DFT results

Compound; Case; Method; Remark; Mean change in the first moment of the O K-edge absorption spectrum of each atom on introducing the defect, over the 4 O atoms bonded to 1 In, 1 Ga and 1 Zn [eV]; Shift of the intensity-weighted mean energy of the oxygen K-edge absorption from the same atom's defect-free value, averaged across the 3 sites where the absorber is bound to 1 In and 2 Zn [eV]
amorphous phase of In-Ga-Zn-O with 2:1:1 cation stoichiometry; hydroxyl's O at interstitial H (charge +1); LAK with a full core hole on r2SCAN geometries; "such values missed their lab check; a learned potential made the glass; some sites aren't minima in HSE06; some sites include a lasting rearrangement of the glass"; 1.08; 1.07